Calculated properties

LiLa2AuO2Se2 in P-4m2 | LDA | Debye temperature ΘD from the average sound velocity: 275.4 K
Au2InSr in No. 166 | SOGGA11 | volume per atom: 28 A^3/atom
GeSY in No. 129 | LDA (VWN) | D(E) averaged from about 0.2 eV below to about 0.2 eV above EF: 0.338 states/eV per atom
NbO10V3 in No. 1 | SevenNet-0 (machine-learned potential) | bulk elastic modulus: 14 GPa
SiW in No. 129 | r2SCAN | Debye temperature ΘD from the average sound velocity: 511.1 K
B2CoIr2Sc in No. 66, +2% (010) biaxial strain, out-of-plane dimension fixed | PET-OMat-S (machine-learned potential) | lowest optical-branch frequency at the BZ center (negative for an imaginary mode): 45.33 cm-1
Ag2Cu6IrPt in No. 6 | LDA | calculated VBM–CBM gap: 0.0 eV
kesterite Cu2Se4SnZn in No. 82, ε_[001] = -1%, uniaxial | r2SCAN | unit-cell parameter a: 5.720 Å | lattice parameter c: 11.27 Å | ρ: 5.647 g/cm³ | mean nearest-neighbour distance: 2.438 Å | shortest Se–neighbor distance in the first coordination shell: 2.409 Å | first-shell Se bond distance (max.): 2.583 Å; vs experiment: unstrained Cu2Se4SnZn (I-4): a = 5.688, c = 11.338 Å (XRD); unstrained Cu2Se4SnZn (tetragonal, I-4): density 5.689 g/cm³
In5O9Y in No. 8 | r2SCAN | ρ: 7.136 g/cm³ | mean nearest-neighbour distance: 2.139 Å | unit-cell parameter a: 13.68 Å | lattice parameter b: 3.344 Å | lattice parameter c: 8.395 Å | ∠(a, c) of the conventional cell: 102.0 degrees
CoGeLa2 in No. 160, in the unit cell of La2CoSi | AM05 | D(E) averaged from about 0.2 eV below to about 0.2 eV above EF: 1.087 states/eV per atom | Fermi velocity averaged over the Fermi surface: 2.244 10⁵ m/s
GdAgO2 in R-3m | SOGGA | largest local magnetic moment (spin contribution): 6.765 μB
V2Au in C2/m | LDA | D(E) averaged from about 0.2 eV below to about 0.2 eV above EF: 1.008 states/eV per atom
NNi4 in No. 221 | LDA | D(E) averaged from about 0.2 eV below to about 0.2 eV above EF: 1.627 states/eV per atom | spin polarization near the Fermi level: -32.02 % | largest local magnetic moment (spin contribution): 0.576 μB
AuMg2PtSb2 in No. 115 | r2SCAN | bulk elastic modulus: 92 GPa
AlB5N6 in R3 | PBEsol | bulk elastic modulus: 335 GPa
FeIr4 in No. 166 | PBEsol (remark: without LO-TO splitting) | highest-frequency Γ mode without LO–TO splitting: 284 cm-1
MgCdO2 in R3m | r2SCAN (remark: without LO-TO splitting) | highest-frequency Γ mode without LO–TO splitting: 567 cm-1
HfInNY2 in No. 123 | r2SCAN | out-of-plane (c-axis) ρλ product: 17.21 10⁻¹⁶ Ω m²
Au7Cu in No. 225 | PBEsol+SOC | calculated VBM–CBM gap: 0.0 eV
HfTiSe2Te2 in P-3m1 | LDA | D(E) averaged from about 0.2 eV below to about 0.2 eV above EF: 0.448 states/eV per atom
SrZrTeO6 in P312 | MACE-MPA-0 (machine-learned potential) | lowest optical-branch frequency at the BZ center (negative for an imaginary mode): 93.19 cm-1
Fe3Ge in No. 221, ε_[111] = -3%, uniaxial | r2SCAN | unit-cell parameter a: 3.647 Å | ρ: 8.229 g/cm³ | mean nearest-neighbour distance: 2.547 Å | shortest Ge–neighbor distance in the first coordination shell: 2.547 Å | first-shell Ge bond distance (max.): 2.611 Å | mean transverse strain ε_trans: 0.707 %; vs experiment: unstrained Fe3Ge (cubic L1_2 (ε1), Pm-3m): a = 3.66 Å
BaCuSn3 in No. 107 | HSE06 | volume per atom: 27 A^3/atom
AsBr2FSr3 in No. 123 | r2SCAN | effective mass of electrons: 0.41 mₑ
Cl4Na2O2Ru in No. 139 | LDA | effective mass of electrons: 1.57 mₑ
GaN in No. 160, at 7.5 GPa | PBEsol | calculated Eg^dir: 2.002 eV; vs experiment: GaN (P63mc) at ambient pressure: band gap 3.4 eV (bulk)
CGe3 in No. 164 | HSE06 (remark: without LO-TO splitting) | highest-frequency Γ mode without LO–TO splitting: 664 cm-1
ordered Mg0.25Cd0.75Se in No. 215 | PET-OMAD-S (machine-learned potential) | heat of formation: -0.7 eV atom⁻¹
Ba2ZrGeO6 in Fm-3m | evGW0@r2SCAN | calculated Eg^dir: 6.035 eV
Al3B2As5 in R3m, on the lattice of Ga3B2As5 | HSE06 | calculated Eg^dir: 1.262 eV
AgCsMgTe2 in No. 119, +3% strain along [100], no Poisson relaxation | PBEsol+D3 | calculated Eg^dir: 1.607 eV
Mg5SSe4 in Immm | PET-OMAD-S (machine-learned potential) | lowest optical-branch frequency at the BZ center (negative for an imaginary mode): 81.32 cm-1 | orientation-averaged phonon thermal conductivity at 300 K: 5.760 W m⁻¹ K⁻¹ | mean κ_lat of the monoisotopic crystal at T = 300 K: 5.848 W m⁻¹ K⁻¹